Calculations on Cd2SeS (space group P3m1) (temperature: 300, mass of: S, mass: 79.0) with Boltzmann equation in r²SCAN, with S's mass set to 79 yield a share of κ$_{lat}$ due to interband phonon tunnelling at room temperature (r2SCAN, Boltzmann equation, mass substitution on one element) of 0.93 %, a r2SCAN BTE 4ph share of heat-carrying phonon scattering at room temperature with mass substitution on one element of 31.0 %, a κ-weighted median phonon MFP at room temperature with mass substitution on one element (Boltzmann transport, r2SCAN meta-GGA) of 154.9 nm, a BTE-calculated LTC along the a axis at room temperature using r2SCAN with one element assigned a different mass of 7.21 W m-1 K-1, a κ$_l$,b (300 K, BTE, r2SCAN, mass substitution on one element) of 7.21 W m-1 K-1 and a c-axis lattice thermal conductivity at room temperature from the Boltzmann transport equation in r2SCAN with the atomic mass of one element altered of 7.23 W m-1 K-1. Calculations on MgHgSn2P4 (space group I-4) (temperature: 300, mass of: Hg, mass: 24.3) with Boltzmann equation in r²SCAN+rVV10, with Hg's mass set to 24.3 yield a share of κ$_{lat}$ due to interband phonon tunnelling at room temperature (r2SCAN, Boltzmann equation, mass substitution on one element) of 1.06 %, a r2SCAN BTE 4ph share of heat-carrying phonon scattering at room temperature with mass substitution on one element of 16.4 %, a κ-weighted median phonon MFP at room temperature with mass substitution on one element (Boltzmann transport, r2SCAN meta-GGA) of 194.0 nm, a BTE-calculated LTC along the a axis at room temperature using r2SCAN with one element assigned a different mass of 11.10 W m-1 K-1, a κ$_l$,b (300 K, BTE, r2SCAN, mass substitution on one element) of 11.10 W m-1 K-1 and a c-axis lattice thermal conductivity at room temperature from the Boltzmann transport equation in r2SCAN with the atomic mass of one element altered of 11.33 W m-1 K-1. With Boltzmann equation in r²SCAN, with Ba's mass set to 28, we obtain for BaSi$_6$N$_8$ (space group Imm2, no. 44) (temperature: 300, mass of: Ba, mass: 28.0) a share of κ$_{lat}$ due to interband phonon tunnelling at room temperature (r2SCAN, Boltzmann equation, mass substitution on one element) of 0.79 %, a r2SCAN BTE 4ph share of heat-carrying phonon scattering at room temperature with mass substitution on one element of 7.1 %, a κ-weighted median phonon MFP at room temperature with mass substitution on one element (Boltzmann transport, r2SCAN meta-GGA) of 179.6 nm, a BTE-calculated LTC along the a axis at room temperature using r2SCAN with one element assigned a different mass of 36.70 W m-1 K-1, a κ$_l$,b (300 K, BTE, r2SCAN, mass substitution on one element) of 34.68 W m-1 K-1 and a c-axis lattice thermal conductivity at room temperature from the Boltzmann transport equation in r2SCAN with the atomic mass of one element altered of 50.55 W m-1 K-1. With Boltzmann equation in r²SCAN, with O's mass set to 4, we obtain for zircon LuVO$_4$ (temperature: 300, mass of: O, mass: 4.0) a share of κ$_{lat}$ due to interband phonon tunnelling at room temperature (r2SCAN, Boltzmann equation, mass substitution on one element) of 2.77 %, a r2SCAN BTE 4ph share of heat-carrying phonon scattering at room temperature with mass substitution on one element of 5.9 %, a κ-weighted median phonon MFP at room temperature with mass substitution on one element (Boltzmann transport, r2SCAN meta-GGA) of 69.9 nm, a BTE-calculated LTC along the a axis at room temperature using r2SCAN with one element assigned a different mass of 12.01 W m-1 K-1, a κ$_l$,b (300 K, BTE, r2SCAN, mass substitution on one element) of 12.01 W m-1 K-1 and a c-axis lattice thermal conductivity at room temperature from the Boltzmann transport equation in r2SCAN with the atomic mass of one element altered of 15.40 W m-1 K-1. Calculations on calcite-type ScBO$_3$ (space group R$\bar{3}$c, no. 167) (temperature: 300, grain: 20, mass of: Sc, mass: 118.7) with Boltzmann equation in r²SCAN, with Sc's mass set to 118.7 yield a share of κ$_{lat}$ due to interband phonon tunnelling at room temperature (r2SCAN, Boltzmann equation, mass substitution on one element) of 1.73 %, a r2SCAN BTE 4ph share of heat-carrying phonon scattering at room temperature with mass substitution on one element of 4.1 %, a κ-weighted median phonon MFP at room temperature with mass substitution on one element (Boltzmann transport, r2SCAN meta-GGA) of 47.7 nm, a BTE-calculated LTC along the a axis at room temperature using r2SCAN with one element assigned a different mass of 12.10 W m-1 K-1, a κ$_l$,b (300 K, BTE, r2SCAN, mass substitution on one element) of 12.10 W m-1 K-1 and a c-axis lattice thermal conductivity at room temperature from the Boltzmann transport equation in r2SCAN with the atomic mass of one element altered of 13.03 W m-1 K-1. With Boltzmann equation in r²SCAN, with Cd's mass set to 65.4, we obtain for spinel CdIn$_2$O$_4$ (space group Fd$\bar{3}$m, no. 227) (temperature: 300, mass of: Cd, mass: 65.4) a share of κ$_{lat}$ due to interband phonon tunnelling at room temperature (r2SCAN, Boltzmann equation, mass substitution on one element) of 2.39 %, a r2SCAN BTE 4ph share of heat-carrying phonon scattering at room temperature with mass substitution on one element of 5.6 %, a κ-weighted median phonon MFP at room temperature with mass substitution on one element (Boltzmann transport, r2SCAN meta-GGA) of 178.1 nm, a BTE-calculated LTC along the a axis at room temperature using r2SCAN with one element assigned a different mass of 18.39 W m-1 K-1, a κ$_l$,b (300 K, BTE, r2SCAN, mass substitution on one element) of 18.39 W m-1 K-1 and a c-axis lattice thermal conductivity at room temperature from the Boltzmann transport equation in r2SCAN with the atomic mass of one element altered of 18.39 W m-1 K-1. Calculations on NaSmS$_2$ (sodium samarium sulfide) (space group R$\bar{3}$m, no. 166) (temperature: 300, mass of: S, mass: 79.0) with Boltzmann equation in r²SCAN, with S's mass set to 79 yield a share of κ$_{lat}$ due to interband phonon tunnelling at room temperature (r2SCAN, Boltzmann equation, mass substitution on one element) of 2.00 %, a r2SCAN BTE 4ph share of heat-carrying phonon scattering at room temperature with mass substitution on one element of 12.0 %, a κ-weighted median phonon MFP at room temperature with mass substitution on one element (Boltzmann transport, r2SCAN meta-GGA) of 20.1 nm, a BTE-calculated LTC along the a axis at room temperature using r2SCAN with one element assigned a different mass of 5.55 W m-1 K-1, a κ$_l$,b (300 K, BTE, r2SCAN, mass substitution on one element) of 5.55 W m-1 K-1 and a c-axis lattice thermal conductivity at room temperature from the Boltzmann transport equation in r2SCAN with the atomic mass of one element altered of 1.60 W m-1 K-1. With Boltzmann equation in r²SCAN, with Mg's mass set to 63.5, we obtain for chalcopyrite MgSiAs2 (space group I-42d) (temperature: 300, mass of: Mg, mass: 63.5) a share of κ$_{lat}$ due to interband phonon tunnelling at room temperature (r2SCAN, Boltzmann equation, mass substitution on one element) of 1.07 %, a r2SCAN BTE 4ph share of heat-carrying phonon scattering at room temperature with mass substitution on one element of 8.5 %, a κ-weighted median phonon MFP at room temperature with mass substitution on one element (Boltzmann transport, r2SCAN meta-GGA) of 189.1 nm, a BTE-calculated LTC along the a axis at room temperature using r2SCAN with one element assigned a different mass of 13.77 W m-1 K-1, a κ$_l$,b (300 K, BTE, r2SCAN, mass substitution on one element) of 13.77 W m-1 K-1 and a c-axis lattice thermal conductivity at room temperature from the Boltzmann transport equation in r2SCAN with the atomic mass of one element altered of 12.57 W m-1 K-1.